[r²SCAN+rVV10] AlMe2(OiPr) adsorbed on bare Ge(100), with buckled dimers (p(2×2)), molecularly adsorbed at 0.78 per nm²: shortest bond length between an Al atom of the adsorbate and an Ge atom of the surface = 2.59 angstrom, shortest bond length between an O atom of the adsorbate and an Ge atom of the surface = 1.93 angstrom, largest-magnitude change in Al-O bond length on adsorption (signed) = 0.176 angstrom, largest-magnitude change in C-O bond length on adsorption (signed) = 0.044 angstrom, largest-magnitude change in Al-C bond length on adsorption (signed) = 0.016 angstrom